Simulation summary

r2SCAN meta-GGA run on FeNi2Se4 [C2/m] (remark: doubtful) finished: lowest Γ-point phonon frequency excluding acoustic modes (imaginary reported as negative) = 95.71 1/cm